DFT results

Compound & Symmetry & Method & Result \\
\hline
orthorhombic La$_{4}$SnGeO & Cmcm, #63 & r2SCAN & La 5d PDOS per atom integrated over occupied states 1.9; La 5d-band center vs. E$_{F}$ (occupied states) -2.02 eV; La 4f PDOS per atom integrated over occupied states 0.2; La 4f-band center vs. E$_{F}$ (occupied states) -2.00 eV; Sn 5s PDOS per atom integrated over occupied states 1.4; Sn 5s-band center vs. E$_{F}$ (occupied states) -7.01 eV \\
orthorhombic potassium metal & Cmcm, #63 & r2SCAN & K 3p PDOS per atom integrated over occupied states 6.0; K 3p-band center vs. E$_{F}$ (occupied states) -16.32 eV \\